| Crystal | Space group | Theory | Remark | Incompressibility [GPa] |
|---|---|---|---|---|
| rhombohedral Sc4Ir2Si | R-3m, no. 166 | PBEsol | - | 126 |
| orthorhombic HfTi2N | Cmmm, no. 65 | PBEsol | - | 157 |
| hexagonal CrRu3 | P6_3/mmc, no. 194 | HSE06 | - | 343 |
| rhombohedral Sc2IrPt3 | R-3m, no. 166 | HSE06 | - | 207 |
| Mg3Y3CuZn2 | P-62m | PET-OMat-S (machine-learned potential) | - | 56 |
| rhombohedral LaTi2Zn9 | R-3m, no. 166 | PBEsol | - | 100 |
| tetragonal Fe2Pt5Ni3 | P4/mmm, no. 123 | PET-OMat-S (machine-learned potential) | - | 158 |
| NiPd3Ti4 | Cm | MACE-MPA-0 (machine-learned potential) | doubtful | 142 |
| tetragonal Y2Mn2ReNiSi4 | I-4, no. 82 | SevenNet-l3i5 (machine-learned potential) | - | 133 |
| triclinic CuAgAl2S3Te | P1, no. 1 | PET-MAD-S 1.6 (machine-learned potential) | - | 63 |
| cubic Ba2AuSb | Fm-3m, no. 225 | PET-OMat-S (machine-learned potential) | - | 30 |
| monoclinic Rb2AgCl7 | C2/m, no. 12 | PBEsol | - | 12 |
| tetragonal MnAuZn2 | I-4m2, no. 119 | PBEsol | - | 128 |
| Pb6Se5 | C2/m | PBEsol | - | 38 |
| hexagonal MoCo5 | P-62m, no. 189 | PBEsol | - | 270 |
| Ra2TeF2 | I4/mmm | PET-MAD-S 1.6 (machine-learned potential) | - | 25 |